DFT results

DFT (PBEsol) predicts that β-Al2TiO5 (Cmcm) (+2.4% biaxial strain in the (001) plane) has a hole mass (harmonic mean over directions) of 0.975 m_e, an energy relative to the unstrained cell of 13.06 meV/atom and a mean in-plane stress, positive in tension of 8.539 GPa.